Simulation summary

At the transition-state theory on rev-vdW-DF2//r2SCAN+rVV10 (no better than guessing on published processes) level, the initial uptake of dicarbonyl(methylcyclopentadienyl)(nitrosyl)molybdenum with no inhibitor on clean Mo(110) surface versus an a-TiO2 surface with 4.1 OH groups per nm² (P_prec = 10 Pa) (remark: this method missed its lab check on sticking probabilities; first steps on ideal surfaces, not a film's selectivity; one patch of a glass that a learned potential made; this approach missed its lab check on selectivity; uptake on Mo(110) may be too high) shows a decadic logarithm of the uptake rate ratio r(Mo(110))/r(TiO2) at 150 °C of 8.7, a decadic logarithm of the uptake rate ratio r(Mo(110))/r(TiO2) at 250 °C of 7.7 and a decadic logarithm of the uptake rate ratio r(Mo(110))/r(TiO2) at 350 °C of 7.2.